Simulation summary

Crystal & Space group & System & measured & Functional & Remark & Result \\
\hline
monoclinic Sc$_8$Te$_3$ & No. 12 & - & - & r²SCAN+rVV10 & - & formation energy -0.8 eV/atom \\
CuHg2InSe4 & Cm & - & - & HSE & - & magnetic moment 0.0 μB/atom \\
triclinic SnTi$_4$O$_{10}$ & No. 2 & - & - & evGW0 & - & calculated band gap 3.9 eV \\
triclinic RuBi$_{15}$Y$_{16}$O$_{48}$ & No. 1 & - & - & r²SCAN & - & volume 16 Å³/atom \\
hexagonal Cd$_2$Ag$_3$Ba & No. 191 & (21-32) surface & - & r²SCAN & - & surface energy 0.7 J/m2 \\
orthorhombic HfAsTe & No. 71 & - & - & r²SCAN & - & magnetic moment 0.0 μB/atom \\
ilmenite-type MnZnO$_3$ & - & - & - & HSE & - & calculated band gap 3.4 eV \\
hexagonal CdZr$_2$N & No. 194 & - & - & r²SCAN & - & volume 18 Å³/atom \\
monoclinic GaPt$_{15}$B$_{16}$ & No. 8 & - & - & r²SCAN & - & magnetic moment 0.0 μB/atom \\
orthorhombic AuLa$_4$Te$_3$ & No. 65 & - & - & r²SCAN & - & formation energy -1.6 eV/atom \\
rhombohedral NiSnB$_2$O$_6$ & No. 148 & - & - & r²SCAN+U & the magnetic order is undecided & magnetic moment 0.2 μB/atom \\
tetragonal Ac$_4$PbTe$_3$ & No. 139 & - & - & r²SCAN+rVV10 & - & volume 38 Å³/atom \\
4H-RuBaO$_3$ & - & - & - & r²SCAN & - & formation energy -2.0 eV/atom \\
chalcopyrite CuGaS2 & I-42d & - & density = 4.4 g/cm³ (gallite) & r²SCAN & - & density 4.41 g/cm³; energy above competing phases -68 meV/atom; cohesive energy 3.87 eV/atom \\
monoclinic HgRbI$_3$ & No. 14 & V$_{\mathrm{I}}^{×}$ defect & - & r²SCAN+rVV10 & - & change of the net moment by a vacancy 1 μB \\
monoclinic ordered Hg$_{0.5}$Cd$_{0.5}$O & No. 12 & - & - & G0W0 with spin-orbit coupling & - & calculated band gap 2.1 eV \\
tetragonal CrGaNiO$_4$ & No. 91 & - & - & r²SCAN & - & shear modulus 87 GPa; Young's modulus 230 GPa \\
pyrochlore Sc$_2$Si$_2$O$_7$ & - & - & density = 4.28 g/cm³ (pyrochlore) & r²SCAN & - & density 4.28 g/cm³; energy above competing phases 68 meV/atom; cohesive energy 6.76 eV/atom \\
triclinic V$_7$ScSr$_{32}$N$_{32}$ & No. 1 & - & - & HSE & - & calculated band gap 0.7 eV \\
trigonal Ho$_2$TeS$_2$ & No. 164 & - & - & r²SCAN & - & shear modulus 27 GPa; Young's modulus 70 GPa \\
Ba2Ti11O24 & P1 & - & - & r²SCAN & - & shear modulus 52 GPa; Young's modulus 137 GPa \\
Ba4Zn & I4/mmm & - & - & r²SCAN+rVV10 & - & elongation of the equilibrium shape 1; flatness of the equilibrium shape 1.141; share of the equilibrium shape on its main form of face 36 %; mean surface energy of the equilibrium shape 0.41 J/m²; formation energy of a 5 nm particle 0.091 eV per atom; sphericity of the equilibrium shape 0.93 \\
trigonal ZrGe$_2$O$_6$ & No. 162 & - & - & r²SCAN & - & elongation of the equilibrium shape 1; flatness of the equilibrium shape 1.092; share of the equilibrium shape on its main form of face 68 %; mean surface energy of the equilibrium shape 1.30 J/m²; formation energy of a 5 nm particle -2.330 eV per atom; sphericity of the equilibrium shape 0.94 \\
triclinic V$_2$CuO$_6$ & No. 2 & - & - & r²SCAN+U & - & formation energy -2.0 eV/atom \\
monoclinic NbZrTe$_4$ & No. 12 & - & - & r²SCAN+D4 & - & volume 29 Å³/atom \\
orthorhombic CuLi$_2$O$_2$ & No. 71 & V$_{\mathrm{O}}^{×}$ defect, O-rich conditions & - & r²SCAN+U & - & formation energy 3.7 eV \\
Ni5Ge2 & P63cm & interstitial C & - & r²SCAN & - & binding energy of one added C atom -1.66 eV; volume that one added C atom takes up 8.2 Å³; change of the cell's net moment with one C atom added 0.00 μB \\
rhombohedral Be$_3$Ta & No. 166 & - & - & r²SCAN & - & magnetic moment 0.0 μB/atom \\
orthorhombic Sn$_8$Hf$_7$GeO$_{32}$ & No. 69 & - & - & r²SCANh & - & calculated band gap 4.0 eV \\
LaMnSbO6 & P312 & - & - & r²SCANh & - & largest atomic moment 2.58 μB; magnetisation 0.00 T; lead of parallel spins over the best other order -2 meV per magnetic atom \\
rhombohedral RbBO$_2$ & No. 167 & (01-12) surface & - & r²SCAN & - & surface energy 0.3 J/m2 \\
monoclinic Ir$_6$Ba$_7$O$_{19}$ & No. 12 & - & - & r²SCAN & - & density 8.65 g/cm³; energy above competing phases 1 meV/atom; cohesive energy 5.37 eV/atom \\